DFT results

SD-Li₂PO₂N; r2SCAN+rVV10; frequency of ¹⁴N's highest NQR line 2.522 MHz